Simulation summary

- a-InGaZnO4 (low density, 5.53 g/cc), O atom (bonded to 2 In and 2 Zn at 1.97 to 2.41 Å), defect-free, melt-quenched sample 7: r2SCAN (remark: such values missed their lab check; a learned potential made the glass) C_Q(¹⁷O) -1.45 MHz, quadrupolar asymmetry parameter η_Q 0.78